DFT results

| Compound | Space group | Case | Theory | Remark | γ_surf [J/m^2] |
|---|---|---|---|---|---|
| Mg2CdZn2Se5 | Imm2, No. 44 | (152) surface | r2SCAN | - | 0.45 |
| Ra2Sn | Pnma, No. 62 | (010) surface | r2SCAN | - | 0.47 |
| MnIr2 | Cm, No. 8 | (20-1) surface | r2SCAN | - | 2.19 |
| wurtzite LiCl | - | (21-30) surface | r2SCAN+rVV10 | - | 0.34 |
| NiAs2O4 | P4_2/mbc, No. 135 | (210) surface | r2SCAN+U | - | 0.51 |
| ScCo | Pm-3m, No. 221 | (211) surface | r2SCAN | - | 2.12 |
| ErNi3Al9 | R32 | (10-10) surface, no spin | r2SCAN | - | 1.63 |
| KBaBP2O8 | Cc, No. 9 | (110) surface | r2SCAN | may be polar | 0.78 |
| MgTi2O4 | Cmcm, No. 63 | (131) surface | r2SCAN+rVV10 | - | 1.66 |
| SrGa2O4 | P2_1/c, No. 14 | (100) surface | r2SCAN | - | 1.10 |
| MgZn4Se5 | P3m1, No. 156 | (10-11) surface | r2SCAN | - | 0.49 |
| Ca3In4Sn | Cmcm, No. 63 | (130) surface | r2SCAN+rVV10 | - | 0.75 |
| Ta3Al2C | P4_132, No. 213 | (211) surface | r2SCAN | - | 2.69 |
| double perovskite Ba2YTaO6 | Fm-3m, No. 225 | (110) surface | r2SCAN | - | 1.46 |
| Zr3In | P4/mmm | (103) surface | r2SCAN+rVV10 | - | 1.85 |
| La3AsS6 | Cmc2_1, No. 36 | (111) surface | r2SCAN+rVV10 | - | 0.56 |